Crystal & Case & Theory & Remark & Electron affinity χ [eV] \\
\hline
In3SbTe6 & sheet & hybrid DFT (HSE06) & doubtful & 4.95 \\
H$_{4}$MgCdO$_{4}$ & 2D form & DFT (LDA) & - & 1.85 \\
ZrSSe & 2D form & DFT (LDA) & doubtful & 5.37 \\
MoSSe & 2D form, +3% in-plane biaxial strain & DFT (r2SCAN) & doubtful & 4.48 \\
ordered In$_{0.5}$Ga$_{0.5}$Se & 2D form & DFT-PBEsol & doubtful & 4.44 \\
SbNbC$_{2}$ & 2D form, uniaxial strain ε$_{yy}$ = -2.4%, y in-plane and ⊥ shortest lattice vector & HSE06@PBE & doubtful & 4.84 \\
Zn$_{2}$PBr & 2D form & DFT-PBEsol & doubtful & 4.04 \\
CdPSe$_{3}$ & 2D form, +2% in-plane biaxial strain & DFT (r2SCAN) & doubtful & 4.42 \\